{"compound": "Nb4SiC2", "space_group": "Cmcm", "system": "(130) surface", "method": "the study of adsorption in HSE06 (starting from r2SCAN's structures)", "adsorption energy of O by HSE06 [eV]": -2.099}
{"compound": "LiNO₃", "space_group": "R3̄c", "method": "r2SCAN", "energy of formation [eV per atom]": -1.0, "measured": "formation enthalpy = -481.58 kJ/mol (298 K)"}
{"compound": "KTbPdO3", "space_group": "C2/m", "system": "(001) surface", "method": "r2SCAN", "remark": "4f levels left out", "ionization potential [eV]": 2.3}
{"compound": "Co₇Sc₃B₂", "space_group": "P6₃/mmc", "method": "r2SCAN", "largest atomic moment [μB]": 1.88, "magnetisation [T]": 0.00, "size of the spin polarisation at Fermi level [%]": 0.00, "lead of parallel spins over the best other order [meV per magnetic atom]": -9}
{"compound": "Ca₂Ba₃Si₂N₆(1 1 1̄)", "space_group": "C2/c", "method": "r2SCAN", "ionization potential [eV]": 1.9}
{"compound": "ordered Mg₁.₅Hg₀.₅Ag", "space_group": "P3̄m1", "method": "r2SCAN+rVV10", "net moment [μB per atom]": 0.0}
{"compound": "In₇Ag₁₆SbB₈S₃₂(1 0 1)", "space_group": "I4̄", "method": "r2SCAN", "surface energy [J/m²]": 0.4}
{"compound": "Zn₂SiO₄-II", "method": "G₀W₀@r2SCAN", "calculated band gap by G0W0 [eV]": 5.73, "measured": "Zn2SiO4 (willemite, R-3): band gap = 5.4 eV"}